Computed values

SevenNet-0 (machine-learned potential) gives La6 O6 S1 Se1 in R3, no. 146 a Voigt–Reuss–Hill shear modulus of 29.48 GPa, a VRH-averaged elastic modulus E of 75.45 GPa, an ω<sub>max</sub>(Γ) of the simulation cell of 370.2 cm⁻¹, a ΔE<sub>mix</sub> vs. R-3 La<sub>3</sub>SO<sub>3</sub> and R-3 La<sub>3</sub>SeO<sub>3</sub> of 1.992 meV atom⁻¹, a VRH Poisson's ratio of 0.280 and a polycrystalline P-wave velocity of 4.144 km/s.
r2SCAN gives Pd2 Si2 Zr1 in I4/mmm, no. 139 a lattice constant a of 3.933 angstrom and a unit-cell parameter c of 10.21 angstrom.
In the lab, MnO2 (β) shows a band gap of 0.26 eV (thermal gap from intrinsic conduction, intrinsic conductivity vs temperature). PBEsol gives λ-MnO<sub>2</sub> (remark: not the ground state) a calculated band gap E<sub>g</sub> of 0.32 eV.
r2SCAN+rVV10 predicts that a sheet of CoSb2O3Br2 in P-1 (1 layer) (remark: not the ground state) has a cleaving energy of 0.26 J/m^2.
PBE0-1/3 gives Ba2 O6 Re1 Sr1 in R-3, no. 148 (remark: doubtful) a calculated largest gap near E<sub>F</sub> of 2.888 eV.
rMS-RPBEl gives the (10-10) surface of Al3 Co1 Sn2 Y3 in P-62m, no. 189 (18.6 Å slab) a calculated band gap E<sub>g</sub> of 0.00 eV.
BEEF-vdW gives Co4 Fe1 Ni7 in P-1, no. 2 (remark: doubtful: it includes the strain energy of another functional's geometry) a formation enthalpy of -0.01 eV atom⁻¹.
mTASK predicts that In replacing Al (InAl) (site 2 of 4) in Al4 Cu5 Ni1 in P3m1, no. 156 (x_In = 25%) has a density of states N(E) averaged over approximately E<sub>F</sub> ± 0.4 eV of 0.416 states/eV per atom and a spin polarisation near the Fermi level of -28.47 %.
PBEsol predicts that Ge replacing Bi (GeBi) in Bi1 F6 Ni1 in R-3, no. 148 (site fraction 1/4) (remark: doubtful) has a total spin moment m<sub>s</sub> of the cell of 5 μB.
r2SCAN gives the (100) surface of Ag2 Cu1 In1 Se4 in I-42m, no. 121 (3.6 Å slab) an avg. NN distance r<sub>NN</sub> of 2.414 angstrom, a slab thickness between the outermost nuclei of 2.113 angstrom and a minimum distance between any two atoms of 2.359 angstrom.
rev-vdW-DF2 predicts that Pt1 Ti1 Y1 in P-62m, no. 189 has a density of states N(E) averaged over approximately E<sub>F</sub> ± 0.4 eV of 1.078 states/eV per atom.
r2SCAN+rVV10 gives F6 Pb1 Zn1 in R-3, no. 148 (remark: doubtful: it includes the strain energy of another functional's geometry) a formation enthalpy of -2.32 eV atom⁻¹.
r2SCAN+D3(BJ) predicts that a neutral W vacancy (next to 4 Pd, 6 Pt and 2 W) in W2Pt3Pd in Pmm2 (36-atom cell) has a density of states N(E) averaged over approximately E<sub>F</sub> ± 0.4 eV of 0.543 states/eV per atom.
PBEsol+SOC predicts that Ba replacing La (BaLa) in Al6 Ir1 La1 in P4/mmm, no. 123 (site fraction 1/4) has an energy of substitution of 0.93 eV.
r2SCAN gives Sn replacing Bi (SnBi) in Bi1 Ca4 I1 Te2 in I4/mmm, no. 139 (site fraction 1/4) a total spin moment m<sub>s</sub> of the cell of 1 μB and a maximum local spin moment of 0.367 μB.
PBEsol gives Au1 Sb4 Sn5 in I4/mmm, no. 139 a density of states N(E) averaged over approximately E<sub>F</sub> ± 0.4 eV of 0.494 states/eV per atom.